Crystal  Case  Theory  Remark  Infrared intensity (per cell, field normal to the surface) [km/mol]
α-cristobalite SiO2(101) with 4.9 single silanols per nm²  band of the Si-O stretch of O bonded to Hf and Si (mixed with the Hf-O stretch of O bonded to Hf and Si; one mode per cell) at the reacting site before the step O-HfCl3* + H → O-HfCl2* + HCl (earlier: HfCl4 binds at O-H and loses Cl as HCl), 1.6 nm² cell  GGA-PBEsol  not checked against measurements  310